DFT results

Within r2SCAN+rVV10//rev-vdW-DF2, the reaction Ir(MeCp)(chd)* → Ir(cyclo[CH2CHCHCHCHCH])(MeCp)* + H* on Ir(111) precovered with 5.6 NH per nm² (1.61 nm² cell, chd: 1,3-cyclohexadiene) (remark: the same calculation in rev-vdW-DF2 missed its lab check on clean surfaces' barriers; the layer has a lower arrangement that the search missed; the search may have missed a lower arrangement of the layer) is found to have an ETS − EIS, with the adsorbed reactant as initial state of 1.11 eV and an apparent activation energy relative to the gas-phase reactant of -0.10 eV.
SiCl₂* → SiCl* + Cl* on C49 TiSi₂(021) (Si-terminated, a < c < b setting) was studied in rev-vdW-DF2 (remark: this method missed its lab check), where its ETS − EIS, with the adsorbed reactant as initial state equals 0.40 eV and its apparent activation energy relative to the gas-phase reactant equals -1.73 eV.
Ru(cyclo-CH₂CHCHCHCHCH)(C₆H₆)* → Ru(C₆H₆)* + cyclo-CH₂CHCHCHCHCH* on Ru(101̄1) was studied in rev-vdW-DF2 (remark: this method missed its lab check), where its ETS − EIS, with the adsorbed reactant as initial state equals 0.26 eV.
Within RPBE//rev-vdW-DF2, CH₃CH₂CH₃(ads) → CH₃CH₂CH₂(ads) + H(ads) on the Ni(111) surface (remark: the reactant is unbound in this method, so this means little) is found to have an ETS − EIS, with the adsorbed reactant as initial state of 1.07 eV.
the reaction AlH2(Cp)* → AlH2* + (Cp)* on Al-terminated θ-CuAl2(001) was studied in RPBE//rev-vdW-DF2, where its ETS − EIS, with the adsorbed reactant as initial state equals 0.58 eV and its apparent activation energy relative to the gas-phase reactant equals -0.53 eV.
Within RPBE//rev-vdW-DF2, the reaction CHC(C)O* → CCO* + CH* on Rh(211) is found to have an ETS − EIS, with the adsorbed reactant as initial state of 1.11 eV.
Within r2SCAN+rVV10//rev-vdW-DF2, CH₃Br(ads) → CH₃(ads) + Br(ads) on the Mo(321) surface (remark: the same calculation in rev-vdW-DF2 missed its lab check) is found to have an ETS − EIS, with the adsorbed reactant as initial state of 0.13 eV and an apparent activation energy relative to the gas-phase reactant of -1.05 eV.
Within RPBE//rev-vdW-DF2, SiHCl(ads) → SiCl(ads) + H(ads) on Si-terminated NbSi₂(101̄2) is found to have an ETS − EIS, with the adsorbed reactant as initial state of 0.14 eV.
Within optB88-vdW//rev-vdW-DF2, the elementary step N₂* → 2 N* on RhAl(110) with mixed Al/Rh termination (remark: the same calculation in rev-vdW-DF2 missed its lab check; a much lower path may exist) is found to have an ETS − EIS, with the adsorbed reactant as initial state of 3.08 eV and an apparent activation energy relative to the gas-phase reactant of 2.55 eV.
Within r2SCAN+rVV10//rev-vdW-DF2, the reaction SiBr3I* → SiBr2I* + Br* on Si-terminated tetragonal MoSi2(112) (remark: the same calculation in rev-vdW-DF2 missed its lab check; an adsorbate has partly split) is found to have an ETS − EIS, with the adsorbed reactant as initial state of 0.15 eV.
Within RPBE//rev-vdW-DF2, Ir(CH₂CHCH₂)(CH₂CCH₂)* → Ir(CH₂CHCH₂)* + CH₂CCH₂* on Si-terminated IrSi(011) (b < a < c) is found to have an ETS − EIS, with the adsorbed reactant as initial state of 0.77 eV.
Within rev-vdW-DF2, the reaction Mo(HN(CH3)2)(N(CH3)2)(NH)* → Mo(N(CH3)2)(NH)* + HN(CH3)2* on Mo/N-terminated β-Mo2N(001) (remark: this method missed its lab check; the barrier may be too low, as DFT didn't follow the whole path) is found to have an ETS − EIS, with the adsorbed reactant as initial state of 0.95 eV.
the reaction chain-C6* → 2 CCC* on Si-terminated NiSi2(111) (chain-C6: a chain of bare carbon atoms) was studied in RPBE//rev-vdW-DF2 (remark: the surface itself rearranges; a much lower path may exist), where its ETS − EIS, with the adsorbed reactant as initial state equals 2.14 eV.
(CH₃)₃CNH* dissociation to (CH₃)₃CN* + H* over ε-TaN(101̄1) with N termination was studied in r2SCAN+rVV10//rev-vdW-DF2 (remark: the same calculation in rev-vdW-DF2 missed its lab check), where its ETS − EIS, with the adsorbed reactant as initial state equals 0.77 eV.
the reaction NiCp2* → Ni(cyclo[CCHCHCHCH])(Cp)* + H* on Ni/Si-terminated NiSi(111) precovered with 2.6 Si per nm² (1.54 nm² cell) was studied in RPBE//rev-vdW-DF2, where its ETS − EIS, with the adsorbed reactant as initial state equals 1.17 eV, its apparent activation energy relative to the gas-phase reactant equals 0.73 eV and its transition-state destabilization relative to the clean surface, both energies referenced to the gas (positive = less stable) equals 0.27 eV.
the reaction Cu(dmap)* → Cu(CH3N(CH3)CH2C(CH3)O)* + H* on Cu(111) (dmap: 1-dimethylamino-2-propoxide) was studied in r2SCAN+rVV10//rev-vdW-DF2 (remark: the same calculation in rev-vdW-DF2 missed its lab check; the barrier may be too low, as DFT didn't follow the whole path), where its ETS − EIS, with the adsorbed reactant as initial state equals 1.38 eV.
CCHCH₂CH(O)CHC(ads) → CCHCH(O)CH₂CC(ads) + H(ads) on the W(110) surface was studied in r2SCAN+rVV10//rev-vdW-DF2 (remark: the same calculation in rev-vdW-DF2 missed its lab check), where its ETS − EIS, with the adsorbed reactant as initial state equals 0.48 eV.
Within RPBE//rev-vdW-DF2, CH₃N(CH₂)CH₃(ads) → CH₃N(CH₂)CH₂(ads) + H(ads) on Al-terminated RuAl(100) is found to have an ETS − EIS, with the adsorbed reactant as initial state of 1.47 eV.
the reaction HMe-amd* → Me-amd* + H* on Al/Co-terminated CoAl(110) (HMe-amd: N,N'-dimethylacetamidine, Me-amd: N,N'-dimethylacetamidinate) was studied in optB88-vdW//rev-vdW-DF2 (remark: the same calculation in rev-vdW-DF2 missed its lab check), where its ETS − EIS, with the adsorbed reactant as initial state equals 0.72 eV and its apparent activation energy relative to the gas-phase reactant equals -1.08 eV.
Within RPBE//rev-vdW-DF2, the surface reaction C₂H₄* → CH₂CH* + H* on the Si-terminated MnP-type RhSi(011) surface (axes b < a < c) is found to have an ETS − EIS, with the adsorbed reactant as initial state of 1.12 eV and an apparent activation energy relative to the gas-phase reactant of 0.59 eV.
Within optB88-vdW//rev-vdW-DF2, the reaction Ti(CH3CH(CH3)O)(NH3)* → Ti(CH3CH(CH3)OH)(NH2)* on N/Ti-terminated TiN(100) (remark: the same calculation in rev-vdW-DF2 missed its lab check; a reactant or product has no intact minimum) is found to have an ETS − EIS, with the adsorbed reactant as initial state of 1.30 eV.
the bond-breaking step that turns adsorbed CH₂CC into adsorbed CHCC plus hydrogen adatom on Co/Si-terminated CoSi(100) was studied in r2SCAN+rVV10//rev-vdW-DF2 (remark: the same calculation in rev-vdW-DF2 missed its lab check; the slab's lower magnetic state isn't used), where its ETS − EIS, with the adsorbed reactant as initial state equals 0.87 eV.
Within r2SCAN+rVV10//rev-vdW-DF2, CH₃CH₂CH₃* dissociation to CH₃CH₂CH₂* + H* over Si-terminated HfSi(210) (lattice constants b < c < a) (remark: the same calculation in rev-vdW-DF2 missed its lab check) is found to have an ETS − EIS, with the adsorbed reactant as initial state of 1.13 eV and an apparent activation energy relative to the gas-phase reactant of 0.58 eV.
Within RPBE//rev-vdW-DF2, CH₃N(C)CHCHN(CH₂)CH₂* → CH₂N(CH₂)CHCH* + CH₃NC* over Ni-terminated δ-Ni₂Si (100) (b < a < c) is found to have an ETS − EIS, with the adsorbed reactant as initial state of 1.24 eV.